C22H22Cl2CuN2O8S2 in P-1 by r2SCAN+rVV10 => hole eff. mass (6° from a) 34 m_0